Compound  Symmetry  System  Method  Remark  Result
non-crystalline Ga-Zn oxide of metal composition Ga:Zn = 1:5  -  O atom (bonded to 3 Zn; 3.91 Å from the defect) at an O vacancy holding one H (charge -1; as H on metal; the missing O was bonded to 1 Ga and 2 Zn; nearest metals Ga at 1.5 Å, Zn at 1.5 Å, Zn at 1.9 Å, Zn at 3.1 Å and Zn at 3.2 Å)  HSE06 on r2SCAN geometries  such values missed their lab check; a learned potential made the glass; it may ionize in a larger cell; metals trap two of the electrons, and in HSE06 such forms are almost never as stable as charge +1  C_Q(¹⁷O) 4.96 MHz
zinc-blende GaAs  F-43m  Pd on Ga's site, net spin 2 μB at charge -1 and 1 μB at charge -2  HSE06 hybrid DFT  the spin is unsure; such barriers missed their lab check, and real ones can be far lower  Marcus electron-capture barrier, q = -1 0.02 eV; ΔE_b for h⁺ capture (Marcus), initial charge state -2 1.40 eV